Calculated properties

Ca₂BiS in No. 166 by r²SCAN+rVV10 (remark: elastically unstable) => single-crystal elastic constant C11 57.9 GPa, single-crystal elastic constant C12 49.6 GPa, single-crystal elastic constant C13 30.7 GPa, single-crystal elastic constant C33 102 GPa, single-crystal elastic constant C44 37.9 GPa, single-crystal elastic constant C14 16.8 GPa
C₁₀H₁₃NaO₉ in No. 2 by r²SCAN+rVV10 => single-crystal elastic constant C45 -0.5 GPa, single-crystal elastic constant C46 -0.5 GPa, single-crystal elastic constant C56 0.1 GPa
Sr₂AgAu in No. 26 by DFT (r2SCAN) => single-crystal elastic constant C11 60.2 GPa, single-crystal elastic constant C12 29.9 GPa, single-crystal elastic constant C13 30.7 GPa, single-crystal elastic constant C22 54.8 GPa, single-crystal elastic constant C23 23.5 GPa, single-crystal elastic constant C33 51.4 GPa
Sr₅In₂Bi in No. 140 by DFT (r2SCAN) => single-crystal elastic constant C11 47.5 GPa, single-crystal elastic constant C12 13.3 GPa, single-crystal elastic constant C13 19.9 GPa, single-crystal elastic constant C33 28.2 GPa, single-crystal elastic constant C44 19.2 GPa, single-crystal elastic constant C66 21.9 GPa
clinopyroxene NaFeGe₂O₆ by r²SCAN+U => single-crystal elastic constant C44 57.3 GPa, single-crystal elastic constant C55 34.1 GPa, single-crystal elastic constant C66 58.7 GPa, single-crystal elastic constant C15 24.9 GPa, single-crystal elastic constant C25 19.9 GPa, single-crystal elastic constant C35 12.1 GPa
Y₂CuZn in No. 123 by DFT (r2SCAN) => single-crystal elastic constant C11 111 GPa, single-crystal elastic constant C12 48.4 GPa, single-crystal elastic constant C13 51.3 GPa, single-crystal elastic constant C33 101 GPa, single-crystal elastic constant C44 39.9 GPa, single-crystal elastic constant C66 41.4 GPa
PdRh₂S₄ in No. 227 by DFT (r2SCAN) => single-crystal elastic constant C11 136 GPa, single-crystal elastic constant C12 123 GPa, single-crystal elastic constant C44 30.9 GPa
Y₄Pt₃Ag in No. 6 by DFT (r2SCAN) => single-crystal elastic constant C46 2.7 GPa